Calculated properties

Task: estimate the MACE-MPA-0 (machine-learned potential) result for Li8In4AlGaAs2 (C2/m, No. 12) (remark: doubtful: the cell and its end members may not have kept one structure).
Answer: energy of mixing from Li4In2GaAs and Li4In2AlAs in the R-3m structure 5.837 meV/atom